cubic Y<sub>2</sub>O<sub>3</sub>, diffusion of interstitial Ti, path: the lowest for long-range travel, charge +4 | r²SCAN (remark: depends on the cell's size; a rival form or path lies close; not checked against measurements) | migration barrier at a hydrostatic volumetric strain of -1.5% 1.917 eV | migration barrier at a hydrostatic volumetric strain of +1.5% 1.955 eV | minimum hopping barrier among orientations at ε<sub>biaxial</sub> = -2% in the (001) plane 1.636 eV | minimum hopping barrier among orientations at ε<sub>biaxial</sub> = +2% in the (001) plane 1.549 eV | migration energy at -1% strain under uniaxial stress along [110], most favorable orientation 1.792 eV | migration energy at +1% strain under uniaxial stress along [110], most favorable orientation 1.778 eV
GaSb-I, Cu on the Ga site (Cu<sub>Ga</sub>), defect charge of -2 | r²SCAN (remark: such values missed their lab check, which had only other elements; one k-point can split like atoms by about 0.3 eV) | initial-state Sb 3d core-level binding-energy shift relative to the perfect crystal, averaged over 4 atoms 2.5 Å from the defect center -0.76 eV | initial-state Ga 2p core-level binding-energy shift relative to the perfect crystal, averaged over 12 atoms 4.3 Å from the defect center -0.46 eV
interstitial H in non-crystalline In-Si oxide of metal ratio In:Si = 14:1, avg. over sites | r²SCAN (remark: a learned potential made the glass; not checked against measurements; some of its traps are shallow in r2SCAN, and may ionise in a larger cell) | formation energy difference ΔE<sub>f</sub> (OH adjacent to two trapped electrons − hydride, q = -1) -0.38 eV
uncovered (110) face of tungsten, C atom (bonded to O and Co, and to 3 W of the surface; one of 2 alike) of intact adsorbed CoCp(CO)2, at a coverage of 0.88/nm² | r2SCAN ΔSCF on r2SCAN+rVV10 geometries (remark: not checked against measurements; at best metastable, as a reacted form is lower) | C 1s binding energy plus the adsorbate-free surface's work function, minus the 1s binding energy of C bonded to O and Co in gas-phase CoCp(CO)2 -3.36 eV | initial-state part of the C 1s shift (relative to C bonded to O and Co in gaseous CoCp(CO)2, after adding the adsorbate-free surface's work function) 0.33 eV | final-state (screening) part of the C 1s shift (relative to C bonded to O and Co in gaseous CoCp(CO)2, after adding the adsorbate-free surface's work function) -3.69 eV
amorphous InGaZnO4, reaction Zn-O + CH3OH → Zn-OCH3 + H-O of one molecule with one Zn-O bond, mean over 3 typical bonds | rev-vdW-DF2 on r2SCAN+rVV10 geometries (remark: the same calculation in r2SCAN+rVV10 missed its lab check on reaction energies; a learned potential made the glass; the search is unsure in glasses with a metal; many such bonds gave no path; at some sites the attacked bond doesn't fully break; at some sites it includes a lasting rearrangement of the glass) | reaction energy relative to the gas-phase molecule and the pristine glass (negative = exothermic) 2.64 eV
3C-GaP, O-H pair (O<sub>P</sub>–H<sub>i</sub>), charge 0, C3v symmetry, local vibrational mode: the 3rd highest of 4, shared by the defect's O and H, 2-fold degenerate | r²SCAN (remark: the cell may be too small) | harmonic wavenumber 434 cm-1 | harmonic frequency calculated in the 64-atom host supercell with one k-point 442 cm-1 | ω<sub>harm</sub> (¹⁶O→¹⁸O at defect O) 419 cm-1
hydroxylated α-Al<sub>2</sub>O<sub>3</sub>(1-102) surface with 4.1 terminal and 4.1 bridging OH groups per nm², band of the bend of OH bonded to three Al (the highest in wavenumber of 4 such; 2 modes per cell) at the reacting site after the step O-H* + SiMe3(NMe2) → O-SiMe3* + HNMe2, A<sub>cell</sub> = 1.2 nm² | r2SCAN+rVV10 (remark: such values missed their lab check in r2SCAN+rVV10; the product may have lower forms) | harmonic band position averaged over modes with intensities as weights 1223 cm-1 | harmonic freq. (deuterated, H → D) 900 cm-1
Ga vacancy near the Al<sub>2</sub>O<sub>3</sub>/As-terminated In<sub>0.5</sub>Ga<sub>0.5</sub>As(001) interface, 2.4 Å into the In0.5Ga0.5As from interface 1, the upper As-terminated (001) face of In0.5Ga0.5As against Al2O3, at a site bonded to 4 As, Fermi level at the VBM of In0.5Ga0.5As, against α-Ga | HSE06 (remark: one site in one model; includes a wider rearrangement of the stack; the carrier is trapped on other atoms nearby; not converged with the cell's size; a hybrid's energy for a metal is a doubtful reference; not checked against measurements) | ΔE<sub>f</sub>, charge state -2 2.83 eV